DFT results

According to HSE06 hybrid DFT, a nearest-neighbor Sc(Hf)–Zr(Hf) pair in ferroelectric orthorhombic hafnium oxide has an E_bind (Sc(Hf) (q = 0) + Zr(Hf) (q = 0) → (Sc(Hf)-Zr(Hf)) (q = 0), isolated defects minus complex) of 0.01 eV and an E_bind (Sc(Hf) (q = -1) + Zr(Hf) (q = 0) → (Sc(Hf)-Zr(Hf)) (q = -1), isolated defects minus complex) of 0.02 eV.